Calculated properties

bare Ta(110), Hf atom (in Cl3Hf; bonded to 3 Cl, and to 3 Ta of the surface) of the adsorbed product of the step HfCl4 → HfCl3* + Cl*, coverage 0.81 per nm² | RPBE ΔSCF on r2SCAN+rVV10 geometries (remark: not checked against measurements; the product may have lower forms; less sure for a transition metal in a compound) | XPS chemical shift of Hf 4f7/2 vs. Hf bonded to 4 Cl in HfCl4(g) (adsorbate-free surface work function added): -4.24 eV
amorphous In-Ga oxide (In:Ga = 1:5), Ga atom (bonded to 4 O at 1.85 to 1.93 Å), defect-free, quenched sample 5 | r2SCAN with semicore states (remark: such values missed their lab check; a learned potential made the glass) | ⁷¹Ga C_Q: 40.9 MHz
clean rutile SnO2(110), ordered monolayer of the phosphonic acid C8H19O3P (R-PO(OH)2 → RPO3H* + H*, R = octyl, H* on a surface anion), packing density 3.11 molecules/nm², 2 per supercell | rev-vdW-DF2 (remark: this kind of calculation missed its lab check; sensitive to the slab's thickness; a proton has passed between the heads, so the equation gives their average form) | ML thickness (top atom of uncoated substrate to top atom of film, leaving out H): 7.6 Å
surface of amorphous InGaZnO4, initially clean, with HCl adsorbed at an areal density of 6.0 nm⁻², cell area 1.16 nm² | r2SCAN+rVV10 (remark: a rebuilt layer, which a real surface needn't reach; one patch of a glass that a learned potential made) | mean net atomic charge (Bader) before modification, surface Zn that gains 1 added Cl neighbors: 1.30 e | mean Bader charge of surface Zn bonded to 1 added Cl, after modification: 1.30 e | dbb(Zn–O), mean over intact back bonds, before modification, surface Zn bonded to 1 added Cl: 1.970 Å | average length of the unbroken Zn–O back bonds after surface modification, for surface Zn atoms with 1 added Cl attached: 1.948 Å
an extra S atom in amorphous Ti42Si8N50, in one cell, at the highest saddle of the easiest endless path, with nearby atoms N 2.07, Si 2.14, Ti 2.29, Ti 2.55 Å away, without zero-point energy | PBEsol on rescaled r2SCAN geometries (remark: not checked against measurements; a cell of the glass isn't fully settled; the settled glass's own saddles weren't calculated, which makes the barrier unsure; a most stable site has a host atom moved to another place, and a lower one may have been missed; for H in metallic glasses such barriers are mostly above the measured ones; a learned potential made the glass) | energy barrier to diffusion E_diff: 2.96 eV
amorphous ternary oxide containing gallium and zinc in a mole ratio of 1 to 5, O atom (bonded to 2 Ga and 2 Zn; to 2 Ga and 1 Zn without the defect; 2.35 Å from the defect) at an O vacancy (charge 0; the missing O was bonded to 1 Ga and 3 Zn; nearest metals Zn at 1.6 Å, Ga at 1.6 Å, Zn at 2.4 Å, Zn at 2.4 Å and Ga at 3.2 Å) | r2SCAN (remark: such values missed their lab check; a learned potential made the glass) | ¹⁷O C_Q: -3.37 MHz | electric field gradient asymmetry parameter: 0.54
(010) facet of YF3, ligand transfer F* + AlCl(CH3)2 → Cl* + AlF(CH3)2, which hands Cl to a top Y atom (originally bonded to 8 F), cell area 1.66 nm² | transition-state theory on r2SCAN+rVV10 (remark: this method missed its lab check on barriers; a higher saddle may lie on the way; a lower path may exist; the products lie above the transition state) | log10 of the unimolecular rate constant in s⁻¹ at 150 °C, adsorbed state to transition state: 8.6 | log10 of the unimolecular rate constant in s⁻¹ at 250 °C, adsorbed state to transition state: 9.4 | log10 of the unimolecular rate constant in s⁻¹ at 350 °C, adsorbed state to transition state: 9.9
monoclinic HfO2 (P21/c), Ta–H complex (Ta_Hf–H_i), total magnetic moment 0 μB for q = 0 and 1 μB for q = -1 | HISS (remark: such values missed their lab check) | structural relaxation energy of the q = 0 state from the atomic positions of the q = -1 state: 0.99 eV | Huang–Rhys factor for lattice relaxation after the charge-state change -1 → 0, evaluated in charge state 0: 20 | effective phonon energy at charge 0, 0/-1 configuration coordinate: 42 meV | structural relaxation energy of the q = -1 state from the atomic positions of the q = 0 state: 0.96 eV | Huang–Rhys factor for lattice relaxation after the charge-state change 0 → -1, evaluated in charge state -1: 20 | effective phonon energy at charge -1, 0/-1 configuration coordinate: 41 meV
substitutional Y on the Ru site in amorphous Ru50Ti50, mean value over the sites sampled | r2SCAN (remark: a learned potential made the glass) | QTAIM charge of Y: 1.22 e | V_Bader(Y): 14.8 Å^3 | on-site magnetic moment of Y: 0 μB | d_min(Y–X), X = any neighbouring atom: 2.67 Å
gas-phase Al(CH3CH(CH3)O)(CH3)2 + CH3SH → Al(CH3S)(CH3)2 + CH3CH(CH3)OH | PBE0-D3(BJ)//ωB97X-D3(BJ) | enthalpy change of the reaction at 298 K: 25.4 kJ/mol
MgZnO2 (Pmc21), Si on Mg's site, an ordered alloy | r2SCAN | silicon Bader net charge at a total defect charge of +2: 3.30 e
TiSi2 (Cmcm), interstitial P diffusion, minimum-energy state with P replacing and expelling an Si atom, at the highest saddle for diffusion within the (010) plane, 4 Si and 1 Ti around P, displaced host Si | r2SCAN | nearest P–Si separation: 2.09 Å | nearest P–Ti separation: 2.18 Å | P–vacancy distance (vacancy on the nearest ideal Si site): 1.36 Å | site-to-site distance d for the P jump: 2.00 Å
a-Ga2O3, O atom (bonded to 3 Ga at 1.87 to 1.91 Å) (the higher in coupling of 2 such), no defects, quench #7 | r2SCAN with semicore states (remark: such values missed their lab check; a learned potential made the glass) | ¹⁷O C_Q: 7.06 MHz
Zr-substituted Zn0.67Mg0.33O in the zinc blende structure, 4.17% of cation sites, charge-balanced by empty cation sites (4.17% of cation sites), zero external stress, random alloy modelled by one Zn28Mg16Zr2O48 SQS | HSE06 on r2SCAN+rVV10 geometries (remark: not checked against measurements) | valence band edge relative to the wurtzite VBM, with levels aligned at the anions: 0.27 eV | ΔEc relative to wurtzite (anion-aligned): -0.15 eV
atomic I adsorbed on Si-terminated tetragonal WSi2(112) precovered with 6.4 Br per nm², 1.24 nm² cell | r2SCAN+rVV10//rev-vdW-DF2 (remark: the same calculation in rev-vdW-DF2 missed its lab check on clean surfaces; the surface itself rearranges; the layer rearranges into a higher form than its reference, and a lower one may exist; the layer has a lower arrangement that the search missed) | adsorption energy (negative values indicate binding): -2.12 eV | ΔE_ads relative to the clean surface (positive = weaker adsorption): 0.72 eV
C on N's site with added H near the interface of pseudomorphic Al0.25Ga0.75N on GaN(0001), 4.2 Å inside GaN from interface 1, Al0.25Ga0.75N/GaN on the (0001) Ga face | r2SCAN (remark: one site in one model; not checked against measurements) | Eb(H) at constant q = 0 (vs. free H atom, Eb > 0 means bound): 3.20 eV | binding energy with respect to free atomic hydrogen (positive if favorable) for a Fermi level at the GaN valence band edge: 3.20 eV | binding energy with respect to free atomic hydrogen for a mid-gap Fermi level in GaN (positive means favourable): 2.43 eV | BE w.r.t. free H atom (positive = bound, EF at GaN CB edge): 1.25 eV
interstitial Mo in amorphous SrTiO3, +2 charge state, Fermi level at the middle of the gap, averaged over supercells using the most stable site in each | DD-PBE0 on r2SCAN geometries (remark: not checked against measurements; a learned potential made the glass; charge or spin leaves the guest in some cells) | insertion energy relative to an isolated Mo atom: -4.93 eV
gaseous Zr(SH)3, name: tris(sulfanyl)zirconium | binary-encounter-Bethe (BEB) theory on G0W0 levels//ωB97X-D3(BJ) (remark: not checked against measurements) | total electron impact ionisation cross-section at 50 eV: 17.9 Å² | total electron impact ionisation cross-section at 70 eV: 18.0 Å² | total electron impact ionisation cross-section at 100 eV: 16.7 Å² | total electron impact ionisation cross-section at 200 eV: 12.5 Å² | total electron impact ionisation cross-section at 500 eV: 6.99 Å² | total electron impact ionisation cross-section at 1000 eV: 4.16 Å²
reaction Rh(C2H4)2(Cp)* → Rh(C2H4)2* + (Cp)* on Rh(111) precovered with 1.9 (Cp) per nm², A = 1.57 nm² | harmonic transition-state theory on RPBE//rev-vdW-DF2 (remark: only an estimate, as no saddle converged; may be too fast, as any rise to the separated fragments isn't counted; the reactant is unbound in this method, so this means little) | log10 kf(200 °C) in s⁻¹: 4.7 | log10 kf(300 °C) in s⁻¹: 6.1 | log10 kf(400 °C) in s⁻¹: 7.1
a single Cu adatom on Al(111) under 3% of biaxial compression | r2SCAN+rVV10 | ΔEex (exchange with a surface atom): -0.409 eV
amorphous Ga-Zn oxide (Ga:Zn = 5:1), O atom (neighbours Ga at 1.90 Å (which has 5 O), Ga at 1.95 Å (6 O), Zn at 1.97 Å (4 O); 2.69 Å from the defect) at interstitial H (charge -1; as H on metal; nearest metals Ga at 1.5 Å, Zn at 2.0 Å, Ga at 3.0 Å, Ga at 3.3 Å and Ga at 3.3 Å) | HSE06 ΔSCF on r2SCAN geometries (remark: not checked against measurements; a learned potential made the glass; usually not the lowest form at this charge; includes a lasting rearrangement of the glass; without the cell's charged background, about 0.2 eV higher per unit of positive charge) | O 1s core-level binding energy shift relative to the O average in the defect-free film: -1.35 eV
AlN (10-10) facet with one Al–OH bond per top Al and one N–H bond per top N, reaction O-H* + TiCl4 → O-TiCl3* + HCl (first ligand exchange), simulation cell of area 0.93 nm² | r2SCAN+rVV10 (remark: not checked against measurements) | adsorption energy E_ads of the reactant (negative = exothermic): -1.72 eV | final-state energy with the by-product desorbed, referenced to the isolated reactants (best site found): -0.86 eV
bare zinc-blende ZnS(110), C atom (bonded to H and 2 C; one of 3 alike) of intact adsorbed pyridine, coverage 0.82 × 10¹⁴ cm⁻² | HSE06 ΔSCF on r2SCAN+rVV10 geometries (remark: not checked against measurements; less sure, as electrons probably drifted into a level that the hole pulls down) | C 1s core-level shift relative to C bonded to H and 2 C in gas-phase pyridine, averaged over 3 such atoms: 0.03 eV
TiB2 (P6/mmm), Ir in solid solution, Δμi ≤ 0 and vacancy E_f ≥ 0 as the only bounds on the rich limits, no limits from other compounds | optB86b-vdW on r2SCAN geometries (remark: not checked against measurements; may not be converged with the cell's size; this route is in doubt) | Ti-rich equilibrium activation enthalpy of interstitial diffusion, with its most stable site as the zero of energy: 6.90 eV | B-rich equilibrium activation enthalpy of interstitial diffusion, with its most stable site as the zero of energy: 9.80 eV